DFT results

GeSi5N8 [R-3m], at 6 GPa / AM05 (remark: doubtful) / hole mass (harmonic mean over directions): 0.999 m_e
F$_2$H$_2$InLi [R3m], at 8 gigapascals / optB88-vdW / hole mass (harmonic mean over directions): 0.783 m_e
Cl$_4$Hf [P2/c] / optB88-vdW (remark: doubtful) / hole mass (harmonic mean over directions): 1.833 m_e
HfO$_4$Zr [P$\bar{4}$m2] / vdW-DF-C09 (remark: doubtful) / hole mass (harmonic mean over directions): 1.186 m_e
Mg2GeSiN4 [Pc] / vdW-DF / hole mass (harmonic mean over directions): 1.711 m_e
LaYTaNbO8 [P2] / DFT (PBEsol) / hole mass (harmonic mean over directions): 1.832 m_e
MnO [R$\bar{3}$m], -1% uniaxial strain parallel to [11$\bar{2}$0] / DFT (PBEsol) / hole mass (harmonic mean over directions): 0.703 m_e / largest spin moment on one atom: 4.262 μB / energy relative to the unstrained cell: 0.603 meV/atom / uniaxial stress, positive in tension: -1.728 GPa; vs experiment: unstrained MnO (AF rB1 (rhombohedrally distorted B1), R-3m): ordered moment 4.45 μB (for Mn)
Al$_2$B$_3$GaN$_6$ [Cm], +1.5% uniaxial strain parallel to [010] / PBE+D3(BJ) (remark: doubtful) / hole mass (harmonic mean over directions): 0.816 m_e
O$_6$Pb$_2$SnZr [Pmm2], +1.5% [100] uniaxial strain, lateral dimensions fixed / mBJ (remark: doubtful) / hole mass (harmonic mean over directions): 1.201 m_e
La$_2$LuO$_6$Y [P3m1], +0.5% uniaxial strain parallel to [0001] / DFT (PBE) (remark: doubtful) / hole mass (harmonic mean over directions): 1.216 m_e
NbO$_6$Pb$_2$Sc [Pmm2], (010)-plane biaxial strain: -4.5% / DFT (PBE) / hole mass (harmonic mean over directions): 0.486 m_e / energy relative to the unstrained cell: 33.86 meV/atom / mean in-plane stress, positive in tension: -9.268 GPa
NbO$_4$Y [P$\bar{4}$m2] / DFT (PBEsol) / hole mass (harmonic mean over directions): 1.366 m_e
Zr3HfO8 [C2/c] / DFT (PBE) (remark: doubtful) / hole mass (harmonic mean over directions): 1.588 m_e
Br$_4$Cs$_2$Zn [Pnma] / DFT (PBE) / hole mass (harmonic mean over directions): 1.186 m_e
HfO$_6$Pb$_2$Ti [Fm$\bar{3}$m] / DFT (r2SCAN) / hole mass (harmonic mean over directions): 0.477 m_e
CrLa$_2$O$_6$ [I$\bar{4}$2m], (001)-plane biaxial strain: -0.5% / DFT (PBE) (remark: doubtful) / hole mass (harmonic mean over directions): 2.495 m_e